DFT results

With hybrid DFT (HSE06), we obtain for Ba2Ag4Sn2SeS5Te2 (P1) (remark: doubtful: it includes the strain energy of another functional's geometry) an energy of mixing from BaAg2SnSe3Te and BaAg2SnS3Te in the P1 structure of 1.275 meV/atom.